Calculated properties

At the HISS + transition-state theory with a kT/h prefactor level, a near-interface O dangling bond (one Si back-bond) in the SiO₂/Si(110) system (5.7 Å into the amorphous SiO2 from interface 1, total charge 0, reaction: O-H + H′2 → O-H′ + HH′) (remark: one path at one site in one model; the same calculation in HSE06 missed its lab check) shows a base-10 logarithm of the zero-point-corrected forward rate in s⁻¹ at 125 °C of -24.5, a base-10 logarithm of the zero-point-corrected forward rate in s⁻¹ at 400 °C of -9.0, a log10(k_reverse [s⁻¹]) at 125 °C, incl. ZPE of -24.5 and a log10(k_reverse [s⁻¹]) at 400 °C, incl. ZPE of -9.0.
According to RPBE + transition-state theory with a kT/h prefactor, a Si dangling bond back-bonded to two O and one Ge near the SiO₂/Ge(001) interface (1.1 Å into the amorphous SiO2 from interface 2, total charge 0, reaction: Si• + HCl → Si-Cl + H) (remark: one path at one site in one model; not checked against measurements) has a base-10 logarithm of the zero-point-corrected forward rate in s⁻¹ at 125 °C of 8.5 and a base-10 logarithm of the zero-point-corrected forward rate in s⁻¹ at 400 °C of 10.5.
According to r2SCAN+rVV10 + transition-state theory with a kT/h prefactor, an O vacancy near the interface of HfSiO4 on Si(001) (0.9 Å into the amorphous HfSiO4 from interface 1, the upper (001) face of Si against HfSiO4, total charge 0, reaction: Si-Si + H2 → Si-H + H-Si) (remark: one path at one site in one model; not checked against measurements) has a base-10 logarithm of the zero-point-corrected forward rate in s⁻¹ at 125 °C of -5.0, a base-10 logarithm of the zero-point-corrected forward rate in s⁻¹ at 400 °C of 2.5, a log10(k_reverse [s⁻¹]) at 125 °C, incl. ZPE of -10.5 and a log10(k_reverse [s⁻¹]) at 400 °C, incl. ZPE of -0.7.
At the RPBE + transition-state theory with a kT/h prefactor level, a germanium dangling bond back-bonded to three germanium atoms near the interface of GeO₂ with Ge(001) (0.9 Å into the Ge from interface 1, total charge 0, reaction: among the atoms of Ge• + NH3, a step that breaks Ge-Ge and N-H and forms Ge-H and Ge-N) (remark: one path at one site in one model; a more direct path may be much lower; may include a change elsewhere in the stack; more than one step, with one saddle converged; not checked against measurements) shows a base-10 logarithm of the zero-point-corrected forward rate in s⁻¹ at 125 °C of -16.7 and a base-10 logarithm of the zero-point-corrected forward rate in s⁻¹ at 400 °C of -4.4.
According to HISS + transition-state theory with a kT/h prefactor, a regular Si-O bond near the interface of SiO2 on 4H-SiC(11-20) (0.2 Å into the 4H-SiC from interface 1, total charge 0, reaction: Si-O + H2 → Si-H + H-O) (remark: one path at one site in one model; not checked against measurements) has a base-10 logarithm of the zero-point-corrected forward rate in s⁻¹ at 125 °C of -31.5, a base-10 logarithm of the zero-point-corrected forward rate in s⁻¹ at 400 °C of -13.1, a log10(k_reverse [s⁻¹]) at 125 °C, incl. ZPE of -7.1 and a log10(k_reverse [s⁻¹]) at 400 °C, incl. ZPE of 1.3.
According to RPBE + transition-state theory with a kT/h prefactor, a normal Si-O bond near the interface of (001) monoclinic HfO₂ on amorphous SiO₂ (0.6 Å into the amorphous SiO2 from interface 1, total charge 0, reaction: Si-O + HCl → Si-Cl + H-O) (remark: one path at one site in one model; the bonds that change differ from those named; an end point may not be fully relaxed; not checked against measurements) has a base-10 logarithm of the zero-point-corrected forward rate in s⁻¹ at 125 °C of -13.8, a base-10 logarithm of the zero-point-corrected forward rate in s⁻¹ at 400 °C of -2.7, a log10(k_reverse [s⁻¹]) at 125 °C, incl. ZPE of 3.1 and a log10(k_reverse [s⁻¹]) at 400 °C, incl. ZPE of 7.3.
According to r2SCAN+rVV10 + transition-state theory with a kT/h prefactor, a dangling bond of O3≡Si• type near the SiO₂/Si₀.₇₅Ge₀.₂₅(110) interface (Si₀.₇₅Ge₀.₂₅ strained to Si) (4.3 Å into the amorphous SiO2 from interface 2, total charge 0, reaction: Si• + HCl → Si-Cl + H) (remark: one path at one site in one model; an end point may not be fully relaxed; a higher saddle may be missing; not checked against measurements) has a base-10 logarithm of the zero-point-corrected forward rate in s⁻¹ at 125 °C of 4.6, a base-10 logarithm of the zero-point-corrected forward rate in s⁻¹ at 400 °C of 8.2, a log10(k_reverse [s⁻¹]) at 125 °C, incl. ZPE of -8.2 and a log10(k_reverse [s⁻¹]) at 400 °C, incl. ZPE of 0.6.
According to HISS + transition-state theory with a kT/h prefactor, an As dangling bond on an As–As pair whose other back-bonds go to two Ga, near the Al₂O₃/As-terminated GaAs(001) interface (1.6 Å into the GaAs from interface 2, the lower As-terminated (001) face of GaAs against Al2O3, total charge +1, reaction: As-H + H in a bond of the channel → bare As + H2) (remark: one path at one site in one model; a route with other bond changes is lower; the bonds that change differ from those named; an end point may not be fully relaxed; not checked against measurements) has a base-10 logarithm of the zero-point-corrected forward rate in s⁻¹ at 125 °C of -16.5, a base-10 logarithm of the zero-point-corrected forward rate in s⁻¹ at 400 °C of -4.3, a log10(k_reverse [s⁻¹]) at 125 °C, incl. ZPE of 1.4 and a log10(k_reverse [s⁻¹]) at 400 °C, incl. ZPE of 6.3.
At the r2SCAN+rVV10 + transition-state theory with a kT/h prefactor level, a Ge dangling bond backed by two Si and one Ge near the interface of SiO₂ on relaxed Si₀.₅Ge₀.₅(001) (0.5 Å into the Si0.5Ge0.5 from interface 2, total charge 0, reaction: Ge• + HF → Ge-F + H) (remark: one path at one site in one model; the released atom ends up bonded, not free; not checked against measurements) shows a base-10 logarithm of the zero-point-corrected forward rate in s⁻¹ at 125 °C of 1.4, a base-10 logarithm of the zero-point-corrected forward rate in s⁻¹ at 400 °C of 6.4, a log10(k_reverse [s⁻¹]) at 125 °C, incl. ZPE of -1.2 and a log10(k_reverse [s⁻¹]) at 400 °C, incl. ZPE of 4.8.
At the HISS + transition-state theory with a kT/h prefactor level, an O vacancy near the HfO₂/Ga-terminated GaAs(001) interface (0.1 Å into the GaAs from interface 1, the upper cation-terminated (001) face of GaAs against HfO2, total charge 0, reaction: the O vacancy + H2 → 2 H on its cations) (remark: one path at one site in one model; not checked against measurements) shows a base-10 logarithm of the zero-point-corrected forward rate in s⁻¹ at 125 °C of -7.5 and a base-10 logarithm of the zero-point-corrected forward rate in s⁻¹ at 400 °C of 1.1.